[transition-state theory on r2SCAN+rVV10] bare TiN(100), reaction [C4H9O3P]H* + MoCl5 → [C4H9O3P]MoCl4* + HCl at a full inhibitor layer of butylphosphonic acid (bound by BuPO3H2 → PC4H10O3* + ½ H2; 5.6 per nm²), less one molecule per cell,, 1.78 nm² cell, gas at 10 Pa (remark: not checked against measurements; an unconfirmed saddle; each molecule is taken to wait as the bound ion; with estimated vibrations): base-10 logarithm of the reactive sticking coefficient, 400 °C = -1.6
[r2SCAN + defect scattering theory] TiSi in Pnma, Cu on Si's site (remark: not checked against measurements; only the initial slope, as a whole at.% may add far less; may not be converged with the cell's size): direction-averaged residual resistivity per atomic percent in the dilute limit = 57.4 μΩ cm per at.%, a-axis residual resistivity per atomic percent in the dilute limit = 60.5 μΩ cm per at.%, dilute-limit defect resistivity per at.% for current along b = 60.1 μΩ cm per at.%, specific residual resistivity along the c axis (dilute limit) = 51.5 μΩ cm per at.%
[LDA] vacancy-compensated Be-doped Pca2₁ Hf0.5Zr0.5O2, Be on 3.12% of cation sites and vacancies on 1.56% of O sites, (001) film at -2% biaxial strain, one quasi-random Zr16Hf15BeO63 cell, single domain, axis 1 the long one and 3 along the polarization as counted from fluorite (remark: not checked against measurements): e31 piezoelectric coefficient = -0.78 C/m², e32 piezoelectric coefficient = -1.97 C/m², e15 piezoelectric coefficient = -0.08 C/m², e24 piezoelectric coefficient = 0.87 C/m²
[collision-limit rate theory on CCSD(T)//ωB97X-D3(BJ)] TaI5 + AlCl3 → TaClI4 + AlCl2I (gas-phase ligand exchange) (remark: not checked against measurements; no saddle was found, and the real rate may be far lower): log10 of an upper limit on the rate constant (cm³ molecule⁻¹ s⁻¹) at 100 °C in the high-pressure limit = -9.8, log10 of an upper limit on the rate constant (cm³ molecule⁻¹ s⁻¹) at 200 °C in the high-pressure limit = -9.7, log10 of an upper limit on the rate constant (cm³ molecule⁻¹ s⁻¹) at 300 °C in the high-pressure limit = -9.7, log10 of an upper limit on the rate constant (cm³ molecule⁻¹ s⁻¹) at 400 °C in the high-pressure limit = -9.6
[HSE06 (relaxed in HSE06)] O interstitial in an amorphous In-Ga mixed oxide (In:Ga = 1:2 by moles of metal), Fermi level at the conduction band minimum, against ½O2 (remark: a learned potential made the glass; not checked against measurements, and a related check on crystals missed): standard deviation of the formation energy over sites, charge state 0 = 0.28 eV, standard deviation of the formation energy over sites, charge state -1 = 0.31 eV, standard deviation of the formation energy over sites, charge state -2 = 0.33 eV
[PBE0-D3(BJ)/SMD//B3LYP-D4 with 12 explicit outer waters] formation of [Ta(SO4)(OH)3(H2O)2] from [TaO(OH)3(H2O)2], HSO4⁻ and H⁺ in aqueous solution with release of H2O, ligand, in any protonation state: sulfate (remark: not checked against measurements, and ωB97M-V/SMD's mean absolute error on binding constants is 1.8 log units): decadic logarithm of Keq at 25 °C = 4.3
[LDA] rutile TiO2 supercell (8 formula units) with 2 La substituting for Ti and 2 F for O, lowest arrangement found, stress-free, space group P1, the ideal rutile cell's axes a ≤ b (remark: not checked against measurements; the rutile cell is partly reconstructed): lattice parameter along the a axis = 5.148 Å, b-axis length = 5.151 Å, lattice parameter c = 2.948 Å, cell volume per formula unit = 37.88 Å^3, largest departure of a unit-cell angle from 90° = 13.9 degrees
[scalar-relativistic LDA] rubidium–tantalum neutral-atom pair in isolation, lowest electronic state found, relative to the separate atoms (remark: not checked against measurements): pair potential V(r) at r = 0.35 Å = 9158.1 eV, pair potential V(r) at r = 0.4 Å = 6265.9 eV, pair potential V(r) at r = 0.45 Å = 4419.7 eV, pair potential V(r) at r = 0.5 Å = 3159.8 eV, pair potential V(r) at r = 0.6 Å = 1651.4 eV, pair potential V(r) at r = 0.7 Å = 929.6 eV
[r2SCAN+rVV10] MeSO3H adsorbed on hydroxylated monoclinic ZrO2(-111), with 4.5 bridging OH per nm², coverage 0.75 per nm², reacted: split into CH3SO3 (on Zr) and H (on O), 1 O-H bond opened (remark: not checked against measurements; other products may be lower): reactive adsorption energy E_ads vs. gas-phase adsorbate (more negative = stronger binding) = -2.82 eV
[PBEsol on HSE06 geometries] 3C-silicon carbide, hydrogen-vacancy pair (H_i–V_Si), 3C polytype, charge 0, spin 3/2, about C3v symmetry, nucleus: Si with 4 C at 1.85 to 1.90 Å, 1.85 Å from the atom with the most spin, mean of 3 alike (remark: a state with opposed spins is lower; not HSE06's ground state): Voronoi atomic spin population ρ = 0.015 electrons
[ωB97X-D3(BJ)] gaseous RhCl⁻, doublet, anion of: rhodium monochloride: q_Hirshfeld(Rh) = -0.46 e, q_Hirshfeld(Cl) = -0.54 e, Hirshfeld Nα − Nβ for the Rh atom = 0.97, Hirshfeld Nα − Nβ for the Cl atom = 0.03
[r2SCAN-D4//ωB97X-D3(BJ)] reaction Pb(OH)3(g) → Pb(OH)2(g) + OH(g) (remark: not checked against measurements): BDE(0 K) = 1.09 eV
[RPBE] C substituting for Si at the coincidence interface of Si-terminated CoSi2(111) with Ru(0001), one solute atom per 0.86 nm², matched at 7:13 surface cells, rotated by 5.2°, Ru strained by 2% and 2% (remark: not checked against measurements; an idealized interface, with no sites tried inside the Ru; the solute relaxes over 1 Å off that site): E_seg,min (from a substitutional site in bulk CoSi2, negative if bound) = -1.15 eV
[LAK + a wind-force scattering model] W (tungsten) in Im-3m, #229, jump of one solute Ag atom into a neighboring W vacancy, 2.74 Å jump with fractional vector 0.5, 0.5, 0.5 (remark: the same calculation in r2SCAN missed its lab check; its sign is often wrong in transition metals): K (= Z*w·ρ, j ∥ jump direction, negative along the electron flow) = -115 μΩ·cm
[HSE06 on r2SCAN geometries] Co atom inserted into amorphous SiOCN containing 11% H, charge +1, Fermi level at mid-gap, mean over cells' lowest sites (remark: not checked against measurements; the glass is a bond-switching model): solution energy with a gas-phase Co atom as reference = -1.47 eV
[rev-vdW-DF2] amorphous Al2O3 with 7.2 OH/nm², band of the bend of OH bonded to three Al (the higher in wavenumber of 2 such; one mode per cell), 1.1 nm² cell (remark: not checked against measurements; one small patch, and a learned potential made the glass): out-of-plane IR intensity per cell = 0.0 km/mol
[ωB97M-V//ωB97X-D3(BJ)] protonolysis reaction Rh(CH2CHCH2)(CO)2(g) + HCl(g) → RhCl(CO)2(g) + CH3CHCH2(g): Eckart tunnelling correction κ for the highest-energy TS at 100 °C = 2.5, Eckart tunnelling correction κ for the highest-energy TS at 200 °C = 1.7, Eckart tunnelling correction κ for the highest-energy TS at 300 °C = 1.4, Eckart tunnelling correction κ for the highest-energy TS at 400 °C = 1.3
[HSE06 (relaxed in HSE06)] substitutional fluorine impurity (F_O) in an amorphous oxide of Ga and Zn in the atomic ratio 2:1, at an O site originally bonded to Ga at 1.86 Å, Ga at 1.92 Å, Ga at 2.02 Å (remark: a learned potential made the glass; not checked against measurements; one site in one model): (+/-) charge transition level below the CBM = -0.01 eV
[rev-vdW-DF2] HCl on Si-terminated hexagonal MoSi2(10-11) (remark: some starts fell apart, so it may be short-lived): vibrational zero-point energy change accompanying adsorption = 0.02 eV, net Bader charge of the adsorbate = -0.07 e, adsorbate-induced work function change, one adsorbate per 1.07 nm² = 0.28 eV, highest adsorbate normal-mode frequency (harmonic approximation) = 2561 cm⁻¹
[CCSD(T)//ωB97X-D3(BJ)] S atom loss from gaseous MoSCl4 to form MoCl4 (remark: not checked against measurements; some of this molecule's thresholds have a large triples correction): BDE(0 K) = 2.93 eV
[ωB97M-V//ωB97X-D3(BJ)] gaseous MoPhF5, name: pentafluoro(phenyl)molybdenum: C 2p character of the orbital vacated on vertical ionization = 97 %, RMS radius of the orbital vacated by vertical ionization = 1.8 Å
[rev-vdW-DF2] OC(O)CC(O)CF2O(ads) → CF2C(O)CC(O)O(ads) + O(ads) on the Cu(111) surface: C-O bond length in the transition state (breaking bond) = 2.36 Å, ν‡ (magnitude of the imaginary frequency, fixed slab) = 93 cm⁻¹, total net Bader charge of the adsorbed species in the TS geometry = -2.17 e, zero-point energy contribution to the forward activation barrier = -0.03 eV
[scalar-relativistic ωB97M-V] an isolated pair of neutral C and Xe atoms, lowest electronic state found, head-on collision, by centre-of-mass energy (remark: not checked against measurements): r_min(E = 1000 eV) = 0.4402 Å, r_min(E = 3000 eV) = 0.2775 Å
[rev-vdW-DF2] NH3 adsorbed on Ru(0001) precovered with 2.5 acac per nm², 1.59 nm² cell, acac: acetylacetonate: shortest N–Ru bond length between adsorbate and surface = 2.13 Å, N–H bond length in the adsorbate = 1.03 Å
[r2SCAN ΔSCF] amorphous In-Zn-O with In:Zn = 1:1, O atom (of a hydroxyl; neighbours Zn at 2.14 Å (which has 4 O), In at 2.19 Å (5 O), In at 2.23 Å (6 O); H at 1.022 Å; 1.02 Å from the defect) at interstitial H (charge -1; as a hydroxyl; nearest metals Zn at 2.5 Å, In at 2.6 Å, In at 2.7 Å, Zn at 2.8 Å and In at 2.8 Å) (remark: a learned potential made the glass; it may ionize in a larger cell; metals trap two of the electrons, and in HSE06 such forms are almost never as stable as charge +1; includes a lasting rearrangement of the glass; without the cell's charged background, about 0.2 eV higher per unit of positive charge): O 1s core-level binding energy shift relative to the O average in the defect-free film = 0.90 eV
[B3LYP-D4/C-PCM] aqueous cleavage of the Si-Si bond of SiH3-SiH3 (a cluster model of silicon) by water (helped by H3PO4), 3 further explicit waters, etchant at 1 mol/L, direct path with no adduct (remark: this method missed its lab check): Gibbs free energy rise ΔG (25 °C, between the two barrier-defining points of ωB97M-V) = 158.3 kJ/mol
[rev-vdW-DF2] CH2CHCHCCCH2 adsorbed on Al/Ir-terminated IrAl(110): vibrational zero-point energy change accompanying adsorption = 0.07 eV, net Bader charge of the adsorbate = -0.94 e, adsorbate-induced work function change, one adsorbate per 1.02 nm² = -1.03 eV, highest adsorbate normal-mode frequency (harmonic approximation) = 3090 cm⁻¹
[ωB97X-D3(BJ)] gaseous InMe2(GeH3)⁺, doublet, cation of: (germyl)dimethylindium: q_Hirshfeld(In) = 0.72 e, Hirshfeld group charge of each methyl ligand = -0.02 e, Hirshfeld charge on the germyl ligand = 0.32 e, Hirshfeld Nα − Nβ for the In atom = 0.23, Hirshfeld spin population on each methyl ligand = 0.07, Hirshfeld spin population on the germyl ligand = 0.64
[a collision-limit estimate on CCSD(T)//PBE0-D3(BJ)] gas-phase reaction CuCl(thf) → CuCl + THF, thf: tetrahydrofuran (remark: not checked against measurements): log10 of the upper limit to the high-pressure-limit rate constant (s⁻¹) at 200 °C = -0.5, log10 of the upper limit to the high-pressure-limit rate constant (s⁻¹) at 300 °C = 2.6, log10 of the upper limit to the high-pressure-limit rate constant (s⁻¹) at 400 °C = 4.8
[RPBE] NiAl (nickel monoaluminide) in Pm-3m, #221, Al on Ni's site paired with one Ni vacancy (remark: the same calculation in r2SCAN missed its lab check on diffusion in compounds): diffusion barrier = 2.09 eV, activation enthalpy of diffusion, ΔHf + ΔHm, at stoichiometry and 300 °C = 4.61 eV
[HSE06 ΔSCF on r2SCAN geometries] a-InGaZnO (In:Ga:Zn = 4:1:1), O atom (neighbours Zn at 1.91 Å (which has 4 O), In at 2.10 Å (6 O), In at 2.24 Å (5 O), In at 2.36 Å (6 O); 3.84 Å from the defect) at an O vacancy holding one H (charge -1; as H on metal; the missing O was bonded to 2 In and 2 Ga; nearest metals Ga at 1.8 Å, Ga at 2.2 Å, In at 2.3 Å, In at 2.3 Å and Ga at 3.4 Å) (remark: not checked against measurements; a learned potential made the glass; the structure isn't a minimum in HSE06; it may ionize in a larger cell; metals trap two of the electrons, and in HSE06 such forms are almost never as stable as charge +1; without the cell's charged background, about 0.2 eV higher per unit of positive charge): O 1s core-level binding energy shift relative to the O average in the defect-free film = -0.04 eV
[r2SCAN+rVV10] tetragonal (P42/nmc) Hf0.5Zr0.5O2 with Sr on 6.25% of the cation sites and compensating vacancies on 3.12% of the O sites, clamped to the polar phase's (111) plane at +2% biaxial strain, in its own lowest orientation, one quasi-random Hf15Zr15Sr2O62 cell (remark: this method missed its lab check; the tetragonal cell is distorted, and is tetragonal only on average): direction-averaged clamped-strain static permittivity = 31.5, static permittivity normal to the film at fixed strain, with its fourfold axis at about 55° to the film's normal = 24.2, smallest principal component of the clamped static dielectric tensor = 22.4, intermediate principal component of the static permittivity tensor (clamped) = 25.9, largest principal static dielectric constant at fixed strain = 46.1